Calculations on a Zn atom (bonded to 5 O; 2.62 Å from the defect) at interstitial H (charge -1; as a hydroxyl; nearest metals Zn at 2.5 Å, Zn at 2.6 Å, In at 2.6 Å, In at 2.8 Å and Ga at 2.9 Å) in amorphous-phase InGaZnO₄ with LAK on r2SCAN geometries (remark: such values missed their lab check; a learned potential made the glass; metals trap two of the electrons, and in HSE06 such forms are almost never as stable as charge +1; includes a lasting rearrangement of the glass) yield a quadrupole coupling C_Q of ⁶⁷Zn of -6.5 MHz.